Computed values

[r2SCAN + spin-orbit coupling] barium metavanadate [P-31m, trigonal]: undoped carriers of each sign (900 K) = 4.4e+15 per cm³
[DFT (r2SCAN)] InAsO3 [R3m, rhombohedral], absolute temperature 300 K: frequency below which heat is carried (50%) = 42 cm-1, frequency below which heat is carried (90%) = 103 cm-1